According to RPBE//rev-vdW-DF2, the reaction Ni(C2H5)Cl* + H* → NiCl* + C2H6* on Al/Ni-terminated NiAl(110) (remark: this method puts whole depositions too far uphill) has a reaction energy (each species adsorbed separately) of -0.57 eV. According to r²SCAN+rVV10, the reaction Zr-O + H2O → Zr-OH + H-O of one molecule with one Zr-O bond in amorphous ZrSiO4 network (at a typical 2.12 Å bond making Zr–O–Zr angles of 109° and 132°, target Zr bonded to 7 O, leaving O to 3 Zr) (remark: this method missed its lab check on reaction energies; a learned potential made the glass; other bonds change too; the search is unsure in glasses with a metal; the attacked bond doesn't fully break; includes a lasting rearrangement of the glass) has a reaction energy (from the free gas and the empty glass, negative if favourable) of 0.08 eV. At the optB88-vdW//rev-vdW-DF2 level, SiH3N(CH3)2* → SiH2N(CH3)2* + H* on C49 TiSi2(021) (Si-terminated, a < c < b setting) (remark: not checked against measurements; the surface itself rearranges) shows a reaction energy (each species adsorbed separately) of -0.32 eV. At the optB88-vdW//rev-vdW-DF2 level, AlH3Br(a) → AlH2Br(a) + H(a) on the W(110) facet (remark: this method puts whole depositions too far uphill) shows a reaction energy (each species adsorbed separately) of -0.19 eV. According to RPBE//rev-vdW-DF2, SiCl3OCH(CH2N(CH3)2)(CH3)* → SiCl2OCH(CH2N(CH3)2)(CH3)* + Cl* on the Ni-terminated δ-Ni2Si(100) surface (b < a < c) (remark: not checked against measurements) has a reaction energy (each species adsorbed separately) of -1.08 eV. According to rev-vdW-DF2, the O2* → 2 O* step over Ir(111) with ethylcyclopentadienyl (EtCp) preadsorbed at 1.2 ligands/nm² (surface cell area 1.61 nm²) (remark: not checked against measurements) has a reaction energy (each species adsorbed separately) of -2.18 eV. According to rev-vdW-DF2//r²SCAN+rVV10, the etch step SF4(g) → F (on 1 Mg) + SF3 (on 2 Mg and 1 O) (SF4 breaking its S-F bond) on clean (100) facet of MgO (1.41 nm² surface cell) (remark: not checked against measurements) has a reaction energy (from the separated reactants to the product) of -0.73 eV. At the r²SCAN+rVV10//rev-vdW-DF2 level, dissociation of adsorbed SiClF2 into SiClF* and F* on Si-terminated t-WSi2(112) (tetragonal) (remark: not checked against measurements) shows a reaction energy (each species adsorbed separately) of -0.24 eV. At the rev-vdW-DF2 level, the reaction SiN(CH3)2* + H* → HN(CH3)2* + Si* on Si-terminated tetragonal MoSi2(112) (remark: not checked against measurements) shows a reaction energy (each species adsorbed separately) of -0.07 eV. At the RPBE//rev-vdW-DF2 level, the dissociation of adsorbed CH3CH(CH2)CH3 into adsorbed CH3CH(CH)CH3 and H on the Al/Co-terminated CoAl(110) surface (remark: not checked against measurements) shows a reaction energy (each species adsorbed separately) of -0.39 eV. At the rev-vdW-DF2 level, the reaction SiBr2(CH3)2* → SiBr(CH3)2* + Br* on Mo(110) (remark: not checked against measurements) shows a reaction energy (each species adsorbed separately) of -0.22 eV. According to rev-vdW-DF2, the Co(CO)2(NO)* fragmentation step giving Co(CO)2* + NO* on a CoSi(100) slab with an Co/Si mixed termination (remark: this method puts whole depositions too far uphill) has a reaction energy (each species adsorbed separately) of -0.02 eV.